## BaCdSb2 in Pnma, (201) surface
r²SCAN+rVV10 results
surface energy per unit area: 0.65 J/m2